{"compound": "Ga2O3 with an amorphous structure", "system": "O atom (bonded to 3 Ga; 3.22 Å from the defect) at an O vacancy (charge +2; the missing O was bonded to 3 Ga; nearest metals Ga at 2.0 Å, Ga at 2.2 Å, Ga at 2.6 Å, Ga at 3.1 Å and Ga at 3.4 Å)", "method": "HSE06 on r²SCAN geometries", "remark": "such values missed their lab check; a learned potential made the glass", "quadrupole coupling C_Q of ¹⁷O [MHz]": 6.35}
{"compound": "a-Ga-Zn-O (cation ratio Ga:Zn = 2:1)", "system": "O atom (bonded to 2 Ga and 1 Zn at 1.83 to 2.01 Å), sample 5, generated by quenching, no defect introduced", "method": "r²SCAN with semicore states", "remark": "such values missed their lab check; a learned potential made the glass", "quadrupole coupling C_Q of ¹⁷O [MHz]": 5.16}
{"compound": "amorphous InGaZnO4 (cooled at 3 K/ps)", "system": "O atom (bonded to 1 In, 1 Ga and 1 Zn; 2.91 Å from the defect) at an O vacancy holding one H (charge -1; as H on metal; the missing O was bonded to 1 In, 1 Ga and 1 Zn; nearest metals Zn at 1.7 Å, In at 2.0 Å, Ga at 2.6 Å, Ga at 3.4 Å and Ga at 3.6 Å)", "method": "LAK on r²SCAN geometries", "remark": "such values missed their lab check; a learned potential made the glass; metals trap two of the electrons, and in HSE06 such forms are almost never as stable as charge +1", "quadrupole coupling C_Q of ¹⁷O [MHz]": 4.82}
{"compound": "a-In-Zn-O (cation ratio In:Zn = 2:1)", "system": "O atom (bonded to 3 In; 3.25 Å from the defect) at interstitial H (charge -1; as a hydroxyl; nearest metals Zn at 2.5 Å, Zn at 2.6 Å, In at 2.7 Å, In at 2.8 Å and In at 2.9 Å)", "method": "r2SCAN meta-GGA", "remark": "such values missed their lab check; a learned potential made the glass; metals trap two of the electrons, and in HSE06 such forms are almost never as stable as charge +1; includes a lasting rearrangement of the glass", "quadrupole coupling C_Q of ¹⁷O [MHz]": 3.66, "field-gradient asymmetry η": 0.62}